According to harmonic transition-state theory on RPBE//rev-vdW-DF2, the SiCl(CH3)3* fragmentation step giving SiCl(CH3)2* + CH3* on an Co(0001) slab (remark: the path may rise further; only an estimate, as no saddle converged; further bonds break past the saddle; the reactant is unbound in this method, so this means little) has a log10(k_f/s⁻¹) at 200 °C of -5.0, a log10(k_f/s⁻¹) at 300 °C of -2.1 and a log10(k_f/s⁻¹) at 400 °C of 0.0.

According to rev-vdW-DF2, the surface reaction TaBr2_ads + H_ads → TaBr_ads + HBr_ads on Al-terminated Al3Ta(110) (remark: this method missed its lab check) has an E_TS − E_IS, with the reactants adsorbed separately as the initial state of 1.84 eV.

At the HSE level, an O vacancy (charge +1; the missing O was bonded to 1 In, 1 Ga and 1 Zn; nearest metals Ga at 1.7 Å, In at 2.3 Å, Zn at 2.4 Å, In at 2.9 Å and Zn at 3.2 Å) in amorphous 4:2:3 indium-gallium-zinc oxide (remark: not checked against measurements; a learned potential made the glass; it may ionize in a larger cell) shows a relative energy referenced to the average of the two adjacent charge states (if positive, not stable at any Fermi level) of 0.52 eV.

According to ωB97X-D3(BJ), the gas-phase reaction between MoO2I2 and H2 yielding the addition product MoH(O)(OH)I2 has a ΔS‡(298 K, 1 bar) relative to separated reactants on the singlet surface of -111.3 J/(mol K) and a zero-point energy correction to the activation enthalpy from separated reactants (singlet pathway) of 10.6 kJ mol⁻¹.

According to PBEsol ΔSCF on r2SCAN+rVV10 geometries, a C atom (in C6H7; bonded to 3 H and C) of reacted Pt(MeCp)Me3 (split into C2H6Pt (on Ru), C6H7 (on Ru) and CH3 (on Ru)) on clean (0001) surface of ruthenium (coverage 0.99 × 10¹⁴ cm⁻²) (remark: not checked against measurements; other products may be lower) has a core-level C 1s binding-energy shift (relative to C bonded to 3 H and C in gaseous Pt(MeCp)Me3, after adding the adsorbate-free surface's work function) of -1.27 eV.

According to HSE, LaPtGe (I4_1md) (r2SCAN lattice parameters and atomic positions) has an average Fermi velocity of 5.14 ×10⁵ m/s.

At the r2SCAN+rVV10 level, a 4-atom platinum nucleus on the clean TaC(100) surface (unreacted with the surface) (remark: this method missed its lab check) shows an energy of the heaped or upright form less the flat-lying form of 0.03 eV.

According to ωB97X-D3(BJ), gaseous HfH3Cl⁻ (doublet, anion of: chlorotrihydridohafnium) has a q_Hirshfeld(Hf) of 0.14 e, a q_Hirshfeld per H atom of -0.26 e, a q_Hirshfeld(Cl) of -0.36 e, a Hirshfeld spin density on Hf of 0.90, a Hirshfeld ρ_s per H atom of 0.02 and a Hirshfeld spin density on Cl of 0.03.